compound	space group	system	method	remark	result
removal of one neutral iodine atom from GeCl3I⁺ in vacuum to leave GeCl3⁺	-	-	ωB97M-V//ωB97X-D3(BJ)	not checked against measurements	dissociation energy D_0 1.09 eV
O2 on Ru(10-11)	-	-	optB88-vdW//rev-vdW-DF2	the same calculation in rev-vdW-DF2 missed its lab check; some starts fell apart, so it may be short-lived	binding energy to the surface (negative if bound) -2.47 eV; formation energy referenced to gas-phase H2O and H2 2.30 eV
rutile SnO2	P42/mnm, no. 136	defect pair of a N-on-O substitution and a N-on-O substitution, lowest formation energy configuration for each q	r2SCAN	not checked against measurements	relaxation volume (charge state +2, electron reservoir at the VBM) 5.9 Å³; relaxation volume in charge state +2 with the Fermi level at the conduction band minimum 23.0 Å³
hydroxylated m-HfO2(-111) with terminal and bridging OH coverages of 2.3 and 2.3 nm⁻²	-	Cl atom (bonded to Hf of the surface; accepting an H bond from O) of reacted SiMe3Cl (split into C3H9Si (on O) and Cl (on Hf)), coverage = 0.76/nm2	r2SCAN on r2SCAN+rVV10 geometries	other products may be lower	ground-state Bader charge of Cl -0.73 e; Bader atomic charge q(Cl) in the core-hole final state, hole charge counted 0.03 e; extra electrons in the adsorbate's Bader volumes with the core hole relative to the ground state (overestimate of charge transfer) 0.21
Cu(100) surface carrying 23.7 adsorbed oxygen atoms per nm², with no termination before adsorption	-	reaction O(g) → O(surface), 1.01 nm² slab cell	r2SCAN+rVV10	this method missed its lab check; a rebuilt layer, which a real surface needn't reach; its electronic state is in doubt; r2SCAN+rVV10's magnetism here may be an artefact	cumulative average reaction energy up to this coverage, starting from zero -4.35 eV
interstitial O near the interface of amorphous HfO2 on amorphous InGaZn4O7	-	2.8 Å into the amorphous InGaZn4O7 from interface 1, bonded to 1 In + 1 O + 1 Zn at charge +1, bonded to 1 Ga + 3 Zn at charge -2	HSE06	one site in one model; shallow levels aren't counted; its depth differs with its charge	preferred charge state for a Fermi level at the valence band top of amorphous InGaZn4O7 1 e; equilibrium charge state at EF = EC in a-InGaZn4O7 -2 e
α-quartz SiO2	-	defect pair of a Mg-on-Si substitution and a Sn-on-Si substitution, total magnetic moment 1 μB for q = +1 and 0 μB for q = 0	r2SCAN	it has rearranged away from the named sites; the same atoms are lower as another defect	offset ΔQ of the potential energy curve minima for charge states +1 and 0 4.54 amu^½ Å; maximum atomic displacement between charge states +1 and 0 0.52 angstrom
amorphous In-Ga-Zn oxide (In:Ga:Zn = 4:2:3)	-	O atom (bonded to 2 In and 1 Ga; 3.80 Å from the defect) at an O vacancy (charge 0; the missing O was bonded to 3 In and 1 Zn; nearest metals In at 1.7 Å, In at 2.1 Å, Zn at 2.4 Å, In at 2.7 Å and Zn at 3.1 Å)	r2SCAN	such values missed their lab check; a learned potential made the glass; it may ionize in a larger cell	C_Q (e²qQ/h) of ¹⁷O 5.11 MHz; electric field gradient asymmetry parameter 0.10
wurtzite ZnO	P63mc	Ru on Zn's site, in its lowest form at each charge	HSE06	not checked against measurements	CTL (+2/+1) referenced to the valence band edge, cell volume changed hydrostatically by -1.5% 1.605 eV; CTL (+2/+1) referenced to the valence band edge, cell volume changed hydrostatically by +1.5% 1.661 eV; ε(+2/+1) − E_VBM at -2% biaxial (001) strain 1.491 eV; ε(+2/+1) − E_VBM at +2% biaxial (001) strain 1.767 eV; defect level E(+2/+1) − Ev in the most stable orientation, uniaxially stressed along [100] to -1% strain 1.594 eV; defect level E(+2/+1) − Ev in the most stable orientation, uniaxially stressed along [100] to +1% strain 1.633 eV
wurtzite GaN with Ca on 16.7% of the cation sites and Hf on 16.7% of the cation sites	-	stress-free, one quasi-random Ga32Ca8Hf8N48 cell, uniform polarization reversal through the layered hexagonal structure	r2SCAN+rVV10	this method missed its lab check; real films switch at far lower fields	theoretical intrinsic coercivity from the steepest slope of the polarization-reversal path, forward 22.2 MV/cm; intrinsic coercive field from the maximum slope of the switching path, backward 22.5 MV/cm
phosphorus on Al sites in the Al3Sc(111) / Ta-terminated WC-type TaN(0001) coincidence interface	-	A = 0.87 nm² per solute, coincidence lattice of 1:4 surface meshes, azimuthal rotation 0°, TaN strained by -1.6% and -1.6%	RPBE	the same calculation in r2SCAN missed its lab check; an idealized interface, with no sites tried inside the TaN; the conductor would break within itself first	change in ideal work of separation per segregant atom, Rice-Wang thermodynamic model, segregant on the Al3Sc fracture surface (negative if embrittling) -0.74 eV
gaseous WO2Cl2	-	10 Pa in 100 Pa of N2	ωB97M-V//PBE0-D3(BJ)	not checked against measurements	log10 of the fraction of formula units in monomeric form at equilibrium at 100 °C 0.0; log10 of the fraction of formula units in monomeric form at equilibrium at 200 °C 0.0; log10 of the fraction of formula units in monomeric form at equilibrium at 300 °C 0.0; log10 of the fraction of formula units in monomeric form at equilibrium at 400 °C 0.0